tetragonal Pt2MnTa (P4/mmm)
functional: optB86b-vdW
largest single-site spin moment (m_max): 2.432 Bohr magnetons

rhombohedral SnIn5 (10-10) (R32), thickness t = 8.2 Å
functional: HSEsol
remark: doubtful: it includes the strain energy of another functional's geometry
E_surf: 0.46 J m⁻²

orthorhombic AlIn4As2Sb3 (100) (Imm2), thickness t = 6.6 Å
functional: r2SCAN
E_vac − E_CBM: 4.52 eV

monoclinic Sn2ZrSSe5 (Cm), N_S, 16.7% N doping
functional: rVV10
density of states N(E) averaged over approximately EF ± 0.4 eV: 0.374 states/eV per atom

rhombohedral calcium zirconium oxide (R-3)
functional: HSE12s
calculated band gap: 6.89 eV

trigonal La3Te2S (P-3m1), neutral V_S, 24-atom simulation cell, with respect to the elemental phases
functional: HSE06
remark: doubtful: it includes the strain energy of another functional's geometry
formation energy E_f: 4.86 eV

cubic CuRa2PoO6 (Fm-3m)
functional: r2SCAN
a: 8.376 Å

cubic IrWO6 (Fm-3m)
functional: r2SCAN+rVV10
density of states N(E) averaged over approximately EF ± 0.4 eV: 0.511 states/eV per atom